crystal, system, theory, Bader effective charge of an individual Al atom at a distance of 4.8 Å from the defect center [e]
wurtzite aluminum nitride, "Ca_{Al}–Si_{Al} pair, defect charge of 0", DFT (r2SCAN), 2.40